Calculated properties

compound; symmetry; case; theory; remark; result; experiment
Ru₅Si; #65; -; optB88-vdW; -; density of states within about 0.2 eV of the Fermi level 1.031 states/eV per atom; -
Mg₂ZnIn; #65; constrained to the Mg₂AuIn lattice; LDA; -; density of states within about 0.2 eV of the Fermi level 0.396 states/eV per atom; -
TaTi₃; #139; -; rSCAN; -; "density of states within about 0.2 eV of the Fermi level 1.471 states/eV per atom; mean Fermi velocity 3.154 10⁵ m/s"; -
LaIr₃Pt₂; #191; -; optB88-vdW; -; density of states within about 0.2 eV of the Fermi level 0.865 states/eV per atom; -
HfTa₃C₄; #65; -; HISS; -; "density of states within about 0.2 eV of the Fermi level 0.218 states/eV per atom; shear modulus (Hill average) 250.0 GPa; Young's modulus (Hill average) 603.0 GPa; Poisson's ratio (Hill average) 0.206; longitudinal speed of sound in a polycrystal 6.886 km/s; transverse speed of sound in a polycrystal 4.190 km/s"; -
ZrTi₂N; #65; constrained to the ZrTi₂O lattice; PBEsol; -; "density of states within about 0.2 eV of the Fermi level 0.467 states/eV per atom; mean Fermi velocity 3.603 10⁵ m/s; Drude plasma energy (mean over directions) 3.656 eV; resistivity times mean free path, ρλ (mean over directions) 16.98 10⁻¹⁶ Ω m²"; -
CdSe; P63/mmc; -; PBEsol; -; "density of states within about 0.2 eV of the Fermi level 0.056 states/eV per atom; energy relative to the zinc blende structure 122.1 meV/atom"; -
Mn₃Al; #225; -; r²SCAN; "not the ground state; doubtful"; "density of states within about 0.2 eV of the Fermi level 0.500 states/eV per atom; spin polarisation near the Fermi level 40.23 %; largest spin moment on one atom 3.398 μB"; -
ordered Ba₀.₅Ca₀.₅; #59; -; HSE06; -; "density of states within about 0.2 eV of the Fermi level 0.938 states/eV per atom; mean Fermi velocity 2.552 10⁵ m/s"; -
V₇Cu; #229; -; WC; -; density of states within about 0.2 eV of the Fermi level 1.310 states/eV per atom; -
BaPdP; #194; -; LDA; -; density of states within about 0.2 eV of the Fermi level 0.619 states/eV per atom; -
TaRh₂B₄; #71; uniaxial strain ∥ [001]: +1.5%; PBEsol; -; "density of states within about 0.2 eV of the Fermi level 0.222 states/eV per atom; energy relative to the unstrained cell 2.879 meV/atom; uniaxial stress, positive in tension 6.567 GPa"; -
Ti₃NbAl₄; #12; -; HISS; -; density of states within about 0.2 eV of the Fermi level 0.461 states/eV per atom; -
Ta₂NbW₃C₃; #156; -; LDA; -; density of states within about 0.2 eV of the Fermi level 0.322 states/eV per atom; -
Co₂NiIn₂; #160; -; r²SCAN; -; "density of states within about 0.2 eV of the Fermi level 0.615 states/eV per atom; spin polarisation near the Fermi level -56.64 %; largest spin moment on one atom 1.850 μB"; -
LaAuZn₂Sn; #107; -; HISS; -; density of states within about 0.2 eV of the Fermi level 0.338 states/eV per atom; -
W2Nb; Cmmm; -; vdW-DF3-opt2; -; density of states within about 0.2 eV of the Fermi level 0.444 states/eV per atom; -
TaNb3Se2; P4mm; -1.5% biaxial strain in the (001) plane; LDA (VWN); -; density of states within about 0.2 eV of the Fermi level 0.731 states/eV per atom; -
delafossite PdCoO2; R-3m; +0.8% biaxial strain in the (10-10) plane; LDA; -; "density of states within about 0.2 eV of the Fermi level 0.215 states/eV per atom; mean Fermi velocity 4.150 10⁵ m/s"; -
In2GaBSb4; Pmm2; -; r²SCAN; -; density of states within about 0.2 eV of the Fermi level 0.031 states/eV per atom; -
CoCuPd8; Cmmm; -; r2SCAN+rVV10; -; "density of states within about 0.2 eV of the Fermi level 1.062 states/eV per atom; spin polarisation near the Fermi level -41.89 %; largest spin moment on one atom 2.349 μB"; -
LaV₂Si₂C; #123; -; LAK; -; density of states within about 0.2 eV of the Fermi level 0.574 states/eV per atom; -
Hf₂C; #166; -; HSE06; -; "density of states within about 0.2 eV of the Fermi level 0.486 states/eV per atom; mean Fermi velocity 4.669 10⁵ m/s"; -
B19 MoRh; -; uniaxial strain ∥ [010]: +2.4%, transverse dimensions constant; WC; -; "density of states within about 0.2 eV of the Fermi level 0.798 states/eV per atom; mean Fermi velocity 4.947 10⁵ m/s; uniaxial stress, positive in tension 11.97 GPa"; -
BaZn; #63; -; PBEsol; -; "density of states within about 0.2 eV of the Fermi level 0.856 states/eV per atom; mean Fermi velocity 3.069 10⁵ m/s; Drude plasma energy (mean over directions) 2.738 eV; resistivity times mean free path, ρλ (mean over directions) 25.15 10⁻¹⁶ Ω m²"; -
antiperovskite tetramanganese nitride; -; -; HSE03; -; "density of states within about 0.2 eV of the Fermi level 0.642 states/eV per atom; spin polarisation near the Fermi level -83.71 %; largest spin moment on one atom 4.189 μB"; ordered moment = 0.9 μB (for Mn, face-centre site)
Pt₃Li₂; #164; constrained to the Pt₃Ag₂ lattice; HSE06; -; density of states within about 0.2 eV of the Fermi level 0.265 states/eV per atom; -
ZrRhAuZn; #119; -; WC; doubtful: the average over energy may be far from the value at the Fermi level itself, and can even change the other way; density of states within about 0.2 eV of the Fermi level 0.631 states/eV per atom; -
Cu₃Sn; #194; +2.25% shear, axes [11̄00] and [112̄0]; AM05; -; "density of states within about 0.2 eV of the Fermi level 0.282 states/eV per atom; energy relative to the unstrained cell 0.327 meV/atom; shear stress 0.462 GPa"; -
SrPtZn₂; #166; constrained to the SrPtAl₂ lattice; r2SCAN+SOC; -; "density of states within about 0.2 eV of the Fermi level 0.443 states/eV per atom; mean Fermi velocity 6.045 10⁵ m/s"; -
LiCu₂BiS₄; #121; (001)-plane biaxial strain: -0.75%; LDA; -; density of states within about 0.2 eV of the Fermi level 0.458 states/eV per atom; -
LaZrSi3; P63/mmc; on the lattice of LaTaSi3; HSE06; -; density of states within about 0.2 eV of the Fermi level 0.192 states/eV per atom; -